Simulation summary

crystal, space group, system, theory, result, lab value
infinite-layer SrCuO2, P4/mmm, "+1.5% uniaxial strain along [001], other dimensions held", r2SCAN, theoretical Eg 0.00 eV, unstrained SrCuO2 (phase not stated): optical gap = 1.8 eV
GaY2ScN4, "Cmmm, #65", -, PBEsol, conduction-band effective mass 0.22 mₑ, -
BiMgKI6, "P312, #149", -, MACE-MPA-0 (machine-learned potential), elastic modulus C44 2.79 GPa; ν_VRH 0.310; aggregate compressional wave velocity VP 1.842 km s⁻¹; transverse acoustic velocity vT in polycrystalline form 0.967 km s⁻¹; Debye temperature from elastic constants 89.30 K, -
NbScBa2O6, "Amm2, #38", -1.5% biaxial strain in the (010) plane, PBEsol, cell length a 8.084 Å; unit-cell parameter b 5.865 Å; cell length c 5.741 Å; volumetric mass density 6.205 g/cm^3; avg. NN distance rNN 2.124 Å; shortest bond length from Ba to its first coordination sphere 2.753 Å, -
YO3, "Cmcm, #63", on the lattice of LaO3, r2SCAN, "avg. NN distance rNN 1.806 Å; ⟨dNN⟩ (Y site, 4-fold coordination) 2.346 Å", -
Ni2PtFe, "P4/mmm, #123", -, v2-sregTM, net magnetic moment μ 1.24 μ_B/atom, -
Al2GaIn3Sb5P, "Cm, #8", -, PBEsol, formation energy from the elements -0.12 eV/atom, -
Sn2MgP2, "R-3m, #166", -, PET-MAD-S 1.6 (machine-learned potential), min. optical phonon freq. at Γ (imag. as negative) 68.31 1/cm, -